Simulation summary

When MoNi3 in contact with AlN (000-1) is calculated with r2SCAN, the energy per unit interface area is 2.68 J/m^2.

We ran r2SCAN on VB in contact with CdZnTe2 (001) and found that its energy per unit interface area is 2.36 J/m^2.

When AuCu in contact with GaAs (001) is calculated with r2SCAN, the energy per unit interface area is 0.75 J/m^2.

We ran r2SCAN on NbRh on InGaP2(001) and found that its energy per unit interface area is 0.02 J/m^2.